Computed values

transition-state theory on r2SCAN on r2SCAN+rVV10 geometries gives one CO2 molecule in a-SiCN:H (21 at.% H, Si₄₆N₃₂C₂₆H₂₈) (remark: not checked against measurements; the glass is a bond-switching model; for the intact gas, which may also react with the glass; may be too low, as a cell with no path isn't counted; uncertain by an order of magnitude or more; a real film may be far more permeable; in some cells the gas reacts beyond the saddle) a median log10 gas permeability over 2 cells (mol·m⁻¹·s⁻¹·Pa⁻¹, dilute limit, 25 °C) of -43.9, a median log10 gas permeability over 2 cells (mol·m⁻¹·s⁻¹·Pa⁻¹, dilute limit, 200 °C) of -33.5 and a median log10 gas permeability over 2 cells (mol·m⁻¹·s⁻¹·Pa⁻¹, dilute limit, 400 °C) of -28.2.
transition-state theory on r2SCAN+rVV10 predicts that one Ar atom in amorphous SiOCN with 11% H (modelled as Si40O40N18C10H14) (at one cell's bottleneck, in a ring of 11 Si, 2 C, 2 N and 7 O atoms, centred 2.28 Å from the nearest atom of the undisturbed glass, closest contact Ar to H 2.42 Å) (remark: not checked against measurements; the glass is a bond-switching model; uncertain by an order of magnitude or more; a real film may be far more permeable) has a decimal logarithm of the permeability P (mol m⁻¹ s⁻¹ Pa⁻¹) of that simulation cell in the dilute-gas limit at 200 °C of -17.1 and a decimal logarithm of the permeability P (mol m⁻¹ s⁻¹ Pa⁻¹) of that simulation cell in the dilute-gas limit at 400 °C of -16.2.
transition-state theory on r2SCAN+rVV10 predicts that one Cl2 molecule in porous organosilica glass (SiCOH) with Me/Si = 2/3 (simulation cell: Si₂₇C₁₈O₄₅H₅₄) (at one cell's bottleneck, centred 2.44 Å from the nearest atom of the undisturbed glass, closest contact Cl to H 2.81 Å) (remark: not checked against measurements; the glass is a bond-switching model; may hold only below about 10^4 Pa; for the intact gas, which may also react with the glass; uncertain by an order of magnitude or more; a real film may be far more permeable) has a decimal logarithm of the permeability P (mol m⁻¹ s⁻¹ Pa⁻¹) of that simulation cell in the dilute-gas limit at 25 °C of -11.5.
transition-state theory on r2SCAN on r2SCAN+rVV10 geometries predicts that one Xe atom in fluorosilicate glass (SiOF) with 7 atomic percent fluorine (model composition Si₃₆F₈O₆₈) (remark: not checked against measurements; the glass is a bond-switching model; uncertain by an order of magnitude or more; a real film may be far more permeable) has a median log10 gas permeability over 5 cells (mol·m⁻¹·s⁻¹·Pa⁻¹, dilute limit, 25 °C) of -45.5, a median log10 gas permeability over 5 cells (mol·m⁻¹·s⁻¹·Pa⁻¹, dilute limit, 200 °C) of -34.0, a median log10 gas permeability over 5 cells (mol·m⁻¹·s⁻¹·Pa⁻¹, dilute limit, 400 °C) of -28.2 and a median log10 gas permeability over 5 cells (mol·m⁻¹·s⁻¹·Pa⁻¹, dilute limit, 900 °C) of -22.2.